DFT results

compound, symmetry, theory, result
Yb3ScO6, R-3, DFT (r2SCAN), "electrons per atom (filled shells, Yb 5d) 1.2; band centre from the valence band top (filled shells, Yb 5d) -3.01 eV; electrons per atom (filled shells, Yb 4f) 13; band centre from the valence band top (filled shells, Yb 4f) -1.45 eV; electrons per atom (filled shells, Sc 3d) 1.2; band centre from the valence band top (filled shells, Sc 3d) -2.98 eV"
LuSeI, Pmmn, r²SCAN+rVV10, "electrons per atom (filled shells, Lu 5d) 1.9; electrons per atom (filled shells, Lu 4f) 14; band centre from the valence band top (filled shells, Lu 4f) -4.30 eV; electrons per atom (filled shells, Se 4p) 4.7; band centre from the valence band top (filled shells, Se 4p) -2.01 eV; electrons per atom (filled shells, I 5p) 5.3"